DFT results

Crystal  Symmetry  Theory  Calculated VBM–CBM gap [eV]
CaScAl<sub>3</sub>O<sub>7</sub>  P2<sub>1</sub>/c  DFT-HSE06  5.54
NbMoTe<sub>3</sub>I  Pmmn  r2SCAN+rVV10  0.80